DFT results

Cu2ZnSiTe4 [I-4] was studied in a fit to the RPA's screening (on r2SCAN's bands), where its screening wave vector equals 1.19 Å⁻¹.

Within r2SCAN+rVV10, Fe3Al8 [C2/c] is found to have a computed band gap of 0.00 eV.

tetragonal BeHg$_{2}$MgO$_{4}$ [I-42m, tetragonal] was studied in DFT-r2SCAN, where its E$_{form}$ equals -1.49 eV/atom.

Within DFT-r2SCAN, trigonal HfInNTi [P-3m1, trigonal] is found to have a thermal-conductivity-weighted median phonon mean free path at room temperature from r2SCAN BTE calculations of 33.6 nm and a four-phonon scattering fraction for heat-carrying modes at room temperature from the Boltzmann transport equation with r2SCAN of 8.7 %.

Within DFT-r2SCAN, the (-221) surface of LuMoO4 [P-1] (remark: perhaps lowered by a distortion) is found to have a specific surface energy of 1.21 J m-2.

tetragonal Fe$_{7}$Ni$_{5}$ [P4/mmm, tetragonal] was studied in DFT-r2SCAN, where its shear modulus of elasticity equals 37 GPa and its elastic modulus equals 105 GPa.

SrAl2As2O7 [R32] was studied in HSE06, of the electrons alone, at long wavelengths, where its birefringence equals 0.093 and its optical refractive index equals 1.683.

Within DFT-HSE06, tetragonal Hg$_{3}$Te$_{4}$Zn [I-42m, tetragonal] is found to have a computed E$_{g}$ (direct) of 0.48 eV.

monoclinic CdO$_{3}$Zn$_{2}$ [Cc, monoclinic] was studied in DFT-r2SCAN, where its volumetric mass density equals 6.15 g/cm3, its energy relative to competing phases equals 47 meV atom⁻¹ and its cohesion energy equals 3.55 eV/atom.

triclinic Al$_{3}$Ca$_{3}$N$_{5}$ [P-1, triclinic] was studied in r2SCAN+rVV10 with independent particles and HSE06's gap, at long wavelengths, where its static birefringence Δn (IPA) equals 0.033 and its n(0) (IPA) equals 2.13.

La3SiN [Pnma] was studied in r2SCAN+rVV10, where its volumetric mass density equals 6.12 g/cm3, its energy relative to competing phases equals 22 meV atom⁻¹, its cohesion energy equals 5.45 eV/atom and its DOS(E$_{F}$) equals 0.83 per eV per atom.

the rhombohedral InNi$_{3}$Se$_{2}$Sn(0001) surface [R-3m, rhombohedral] (no spin) was studied in r2SCAN+rVV10, where its electron work function equals 4.78 eV.